Simulation summary

- a-In–Ga–Zn–O with cation ratio In:Ga:Zn = 2:1:1, In atom (bonded to 5 O; 3.91 Å from the defect) at interstitial H (charge -1; as a hydroxyl; nearest metals Zn at 2.1 Å, Zn at 2.3 Å, Ga at 2.3 Å, In at 2.7 Å and In at 3.0 Å): HSE06 on r2SCAN geometries (remark: such values missed their lab check, which had only other elements; a learned potential made the glass; it may ionize in a larger cell; metals trap two of the electrons, and in HSE06 such forms are almost never as stable as charge +1) indium-115 quadrupolar coupling C_Q 229 MHz
- low-density a-InGaZnO4 model with ρ = 5.24 g·cm⁻³, O atom (bonded to 2 In and 2 Ga; 3.12 Å from the defect) at an O vacancy (charge 0; the missing O was bonded to 2 Ga and 1 Zn; nearest metals Ga at 1.4 Å, Ga at 1.6 Å, Zn at 2.2 Å, Ga at 3.3 Å and In at 3.3 Å): DFT-r2SCAN (remark: such values missed their lab check; a learned potential made the glass) ¹⁷O quadrupolar coupling constant C_Q 3.76 MHz, EFG tensor asymmetry 0.03
- the gas-phase abstraction IrH(CO)4 + OH → Ir(CO)4 + H2O: transition-state theory with Eckart tunneling on r2SCAN-D4//ωB97X-D3(BJ) (remark: not checked against measurements; overstated, as the saddle lies below the reactants; strong spin-orbit coupling is left out) base-10 logarithm of the limiting high-pressure rate constant k∞ in cm³ molecule⁻¹ s⁻¹ at 100 °C -10.3, base-10 logarithm of the limiting high-pressure rate constant k∞ in cm³ molecule⁻¹ s⁻¹ at 200 °C -10.6, base-10 logarithm of the limiting high-pressure rate constant k∞ in cm³ molecule⁻¹ s⁻¹ at 300 °C -10.7, base-10 logarithm of the limiting high-pressure rate constant k∞ in cm³ molecule⁻¹ s⁻¹ at 400 °C -10.9
- alpha-quartz SiO2, Hf–vacancy defect pair (Hf_{Si}–V_{O}), total magnetic moment 1 μB for q = +1 and 0 μB for q = 0: DFT-HSE06 (remark: one charge is never the lowest (negative U)) mass-weighted atomic displacement between the relaxed +1 and 0 charge states 2.59 amu^½ Å, largest single-atom relaxation between charge states +1 and 0 0.32 Å